Simulation summary

| crystal | functional | remark | result |
|---|---|---|---|
| ferroelectric orthorhombic HfO2 (100)/tetragonal Ba2OTe (001) junction | r2SCAN+rVV10 with HSE06 band edges | - | valence band offset Ev(HfO2) − Ev(Ba2OTe) -2.85 eV; conduction band offset Ec(HfO2) − Ec(Ba2OTe) 0.78 eV |
| P2/c InTaO4(010) on R-3c AlF3(01-12) | r2SCAN+rVV10 | - | work of separation 0.70 J m⁻²; smallest cross-interface atomic separation 2.19 Å; interface dipole Δ 0.03 eV |
| rhombohedral PdCoO2 (0001) deposited on trigonal CaSb2O6 (11-20) | r2SCAN+rVV10 | this method failed a lab check: work of separation | work of separation 2.86 J m⁻² |
| WSSe on PtSTe | r2SCAN+rVV10 with HSE06 band edges | - | conduction band offset Ec(WSSe) − Ec(PtSTe) 0.417 eV |
| film of orthorhombic Y4C5 (100) on cubic CdSe (110) | r2SCAN+rVV10 with HSE06 band edges | this method failed a lab check: a barrier's change between two metals on one substrate | barrier height ΦBn -0.08 eV; barrier height ΦBp 1.47 eV |
| cubic Sc4C3 (100)/HfO2 (010) [Pbca] junction | r2SCAN+rVV10 with HSE06 band edges | - | valence band offset Ev(Sc4C3) − Ev(HfO2) 5.32 eV; conduction band offset Ec(Sc4C3) − Ec(HfO2) 0.28 eV |
| a-AlN–Si interface | dielectric-dependent PBE0 | a learned potential made the glass; this method failed its lab check | computed gate dielectric bandgap 3.638 eV |
| interface between crystalline Ni3Ag and a-Al2O3 | r2SCAN with HSE06 band edges | a learned potential made the glass; doubtful | barrier height ΦBp 3.599 eV |